Formula; Space group; Case; Theory; Remark; Result
β-Si₃N₄(0001) with surface densities of 6.0 nm⁻² for NH₂ and 6.0 nm⁻² for NH; -; "band of the wag of CH2 bonded to C and N (mixed with the umbrella of CH3 bonded to C; one mode per cell) at the reacting site after the step N-Hf(NH2)(NEtMe)2* + NH3 → N-Hf(NH2)2(NEtMe)* + HNEtMe (earlier: Hf(NEtMe)4 binds at N-H and loses NEtMe as HNEtMe, then NH3 replaces the grafted group's NEtMe with NH2, releasing HNEtMe), lateral cell size 1.5 nm²"; r2SCAN+rVV10; "such values missed their lab check in r2SCAN+rVV10; the product may have lower forms"; harm. freq. 1387 cm-1
(101) surface of α-cristobalite SiO₂ with 4.9 Q³ silanols/nm²; -; "band of the antisymmetric N-C stretch of CH3 bonded to N (mixed with the rock of CH3 bonded to N; one mode per cell) at the reacting site after the step O-Hf(C5H5)(NMe2)2* → O-HfH(C5H5)(NMe2)* + MeN=CH2 (earlier: HfCp(NMe2)3 binds at O-H and loses NMe2 as HNMe2), lateral cell size 1.6 nm²"; DFT-PBEsol; "such values missed their lab check in r2SCAN+rVV10; the product may have lower forms"; harm. freq. 1171 cm-1
HfSiO₄; I4₁/amd, #141; O vacancy adjacent to N replacing O, charge +3, C1 symmetry, local vibrational mode: the 2nd highest of 2, in a phonon gap; RPBE at r2SCAN's lattice; its lab check passed, but had no case like this; harm. freq. 762 cm-1
hexagonal La2O3; P-3m1; Si on La's site, charge -1, Cs symmetry, local vibrational mode: the 2nd highest of 2; DFT-r2SCAN; "its lab check passed, but had no case like this; the structure may be metastable in r2SCAN"; "harm. freq. 667 cm-1; harmonic LVM frequency ω with ³⁰Si instead of ²⁸Si as the defect Si atom 658 cm-1; harmonic LVM frequency with one ¹⁶O located 1.73 Å from the defect Si replaced by ¹⁸O 647 cm-1"
hydroxyl-terminated α-Al₂O₃(0001) (15.3 μ-OH/nm²); -; "band of the rock of CH2 bonded to two C (the higher in wavenumber of 2 such; one mode per cell) at the reacting site after the step Ru(chd)(CO)3 → Ru(chd)(CO)2* + CO (chd = 1,3-cyclohexadiene), lateral cell size 1.4 nm²"; rev-vdW-DF2; "such values missed their lab check in r2SCAN+rVV10; the product may have lower forms"; harm. freq. 1015 cm-1
monoclinic ZrO2; P21/c; Si on Zr's site next to Y on Zr's site, charge -1, C1 symmetry, local vibrational mode: the 3rd highest of 3, mainly a stretch of O-Si; RPBE at r2SCAN's lattice; "its lab check passed, but had no case like this; may lie within the host's longitudinal optical band"; harm. freq. 819 cm-1
hydroxylated (1̄11) face of monoclinic-phase HfO₂ with singly coordinated OH at 2.3 nm⁻² and bridging OH at 2.3 nm⁻²; -; band of the O-H stretch of OH bonded to Hf (one mode per cell) at the reacting site before the step O-H* + GaEt3 → O-GaEt2* + C2H6, lateral cell size 1.3 nm²; DFT-PBEsol; such values missed their lab check in r2SCAN+rVV10; harm. freq. 3704 cm-1
wurtzite GaN; P63mc; Be on Ga's site next to interstitial Be, charge +1, Cs symmetry, local vibrational mode: the 3rd highest of 10; PBEsol at r2SCAN's lattice; may lie within the host's longitudinal optical band; harm. freq. 747 cm-1
pristine Ir(111); -; band of the Ir-H stretch of IrH bonded to 9 Ir (one mode per cell) at the reacting site before the step Me* + H* → CH4 (earlier: CH4 dissociates at a bond to H), lateral cell size 1.0 nm²; r2SCAN+rVV10; such values missed their lab check in r2SCAN+rVV10; "harm. freq. 2200 cm-1; ν_anh (Morse estimate) 2117 cm-1; harmonic vibrational frequency upon H-to-D isotopic substitution 1560 cm-1"
otherwise hydrogen-terminated Si(110) surface; -; band of the Si-H stretch of SiH3 bonded to Ge (one mode per cell) at the reacting site after the step Si2H6(g) → SiH3* + SiH3* (at two bonded surface atoms (bare Si and bare Ge)), lateral cell size 1.3 nm²; r2SCAN+rVV10; the product may have lower forms; "harm. freq. 2248 cm-1; ν_anh (Morse estimate) 2171 cm-1; harmonic vibrational frequency upon H-to-D isotopic substitution 1621 cm-1"
pristine Ru(0001); -; "band of the skeletal bend at C bonded to O and W (mixed with the skeletal bend at W bonded to four C and four Ru; the lower in wavenumber of 2 such; 2 modes per cell) at the reacting site after the step W(CO)5* → W(CO)4* + CO* (earlier: W(CO)6 dissociates at its bond to CO), lateral cell size 1.0 nm²"; r2SCAN+rVV10; "such values missed their lab check in r2SCAN+rVV10; the product may have lower forms"; harmonic band position averaged over modes with intensities as weights 380 cm-1
cubic Y2O3; Ia-3; Al on Y's site next to N on O's site, charge +4, C1 symmetry, local vibrational mode: the 3rd highest of 6; PBEsol at r2SCAN's lattice; its lab check passed, but had no case like this; harm. freq. 800 cm-1
amorphous InGaZnO4 with 6.9 OH per nm²; -; band of the W-F stretch of F bonded to W (one mode per cell) at the reacting site after the step O-WF5* + H2O → O-WF4(OH)* + HF (earlier: WF6 binds at O-H and loses F as HF), 1.2 nm² cell; rev-vdW-DF2; "such values missed their lab check in r2SCAN+rVV10; one small patch, and a learned potential made the glass; the product may have lower forms"; harm. freq. 580 cm-1
pristine Ag(111); -; "band of the antisymmetric Ag-N stretch of N bonded to two Ag and two C (mixed with the torsion of CH3 bonded to N; skeletal bend at N bonded to two Ag and two C; one mode per cell) at the reacting site after the step SiMe3(NMe2) → SiMe3* + NMe2*, lateral cell size 1.2 nm²"; rev-vdW-DF2; "such values missed their lab check in r2SCAN+rVV10; the product may have lower forms"; harm. freq. 339 cm-1
diamond-cubic Ge; Fd-3m; As on Ge's site next to C on Ge's site, at the measured lattice, charge -1, C3v symmetry, local vibrational mode: the only one, 2-fold degenerate; DFT-r2SCAN; "the cell may be too small; may depend on the cell's size and k-points"; "harm. freq. 666 cm-1; ω_harm (¹²C → ¹³C at the defect's C) 642 cm-1"
pristine Cu(111); -; band of the antisymmetric C-H stretch of CH3 bonded to N (2 modes per cell) at the reacting site after the step SiMe3(NMe2) → SiMe3* + NMe2*, lateral cell size 0.9 nm²; rev-vdW-DF2; "such values missed their lab check in r2SCAN+rVV10; the product may have lower forms"; harmonic band position averaged over modes with intensities as weights 2926 cm-1
pristine W(110); -; "band of the C-H stretch of CH bonded to two C and W (the highest in wavenumber of 3 such; 2 modes per cell) at the reacting site after the step aniline → NHPh* + H* (aniline dissociates at a bond to H), lateral cell size 1.1 nm²"; rev-vdW-DF2; "such values missed their lab check in r2SCAN+rVV10; the product may have lower forms"; harmonic band position averaged over modes with intensities as weights 3070 cm-1
zinc-blende GaP; F-43m; interstitial P, charge 0, Cs symmetry, local vibrational mode: the 3rd highest of 3 found about its light atoms, mostly of atoms other than the defect's P, in a phonon gap; HSE06 at r2SCAN's lattice; its lab check passed, but had no case like this; vibrational wavenumber in the harmonic approximation using a cell with 64 sites and a single k point 306 cm-1
rocksalt MgO; -; Ti replacing Mg adjacent to B replacing Mg, charge +3, Cs symmetry, local vibrational mode: the 3rd highest of 4, mostly of atoms other than the defect's B; DFT-r2SCAN; its lab check passed, but had no case like this; "harm. freq. 863 cm-1; ω_harm (defect B: ¹¹B → ¹⁰B) 865 cm-1"
CuAu-I ordered InGaAs2; P-4m2; Si on In's site next to a vacancy of In, In and Ga in alternate (001) planes (the real alloy is mostly random), charge -1, Cs symmetry, local vibrational mode: the highest of 3; DFT-r2SCAN; a nearby empty level may soften the modes too much; "harm. freq. 362 cm-1; vibrational wavenumber in the harmonic approximation using a cell with 64 sites and a single k point 357 cm-1; harmonic LVM frequency ω with ³⁰Si instead of ²⁸Si as the defect Si atom 352 cm-1"
CaF₂; Fm3̄m, #225; O replacing F, charge -1, Td symmetry, local vibrational mode: the only one, 3-fold degenerate; HSE06 at r2SCAN's lattice; -; harm. freq. 485 cm-1
4H-SiC; -; vanadium replacing Si adjacent to Mg replacing Si, 4H polytype, charge -2, C1 symmetry, local vibrational mode: the 3rd highest of 4, mostly of atoms other than the defect's Mg, in a phonon gap; DFT-r2SCAN; its lab check passed, but had no case like this; "harm. freq. 700 cm-1; harmonic frequency with ²⁶Mg replacing ²⁴Mg at the defect's Mg site 698 cm-1"
B4 ZnO; -; Zn vacancy adjacent to Al replacing Zn, charge -1, C1 symmetry, further mode above the host's phonon bands: the 2nd highest of 2 calculated, largest on an O with 3 Zn as neighbours; DFT-r2SCAN; the defect has a further local mode, which wasn't calculated; harm. freq. 630 cm-1
AlN(101̄0) fully covered with Al–NH₂ and N–H groups (one adsorbate per top-layer Al or N); -; band of the rock of NH2 bonded to Al and Hf (one mode per cell) at the reacting site after the step N-H* + HfCl4 → N-HfCl3* + HCl, lateral cell size 0.9 nm²; rev-vdW-DF2; "the product may have lower forms; less sure, as it couples to atoms that were held"; harm. freq. 577 cm-1
pristine Mo(110); -; band of the symmetric C-H stretch of CH3 bonded to Ga (one mode per cell) at the reacting site after the step GaMe3 → GaMe2* + Me*, lateral cell size 1.1 nm²; DFT-PBEsol; "such values missed their lab check in r2SCAN+rVV10; the product may have lower forms"; harm. freq. 2954 cm-1